Calculated properties

La<sub>3</sub>Fe<sub>2</sub>Cu<sub>2</sub>Si<sub>4</sub> [Immm, No. 71], neutral copper-on-lanthanum antisite defect (Cu<sub>La</sub>) (15-fold site), 33-atom cell, from the pure elements; HSE06 (remark: doubtful: it includes the strain energy of another functional's geometry); defect formation enthalpy ΔH<sub>f</sub>: 3.57 eV
RaAs<sub>2</sub>O<sub>6</sub> [P-31m, No. 162], neutral vacant arsenic site (Va<sub>As</sub>), 27-atom cell, from the pure elements; OFR2; defect formation enthalpy ΔH<sub>f</sub>: 10.82 eV
Zn<sub>2</sub>GeSiN<sub>4</sub> [Pm, No. 6], neutral nitrogen-on-zinc antisite defect (N<sub>Zn</sub>) (4-fold site), 32-atom cell, from the pure elements; r2SCAN+D3(BJ); defect formation enthalpy ΔH<sub>f</sub>: 5.29 eV
Pb6S2SeTe3 [C2], neutral Se-on-S antisite (site 1 of 2), 36-atom cell, from the pure elements; r2SCAN+rVV10 (remark: doubtful: it includes the strain energy of another functional's geometry); defect formation enthalpy ΔH<sub>f</sub>: -0.03 eV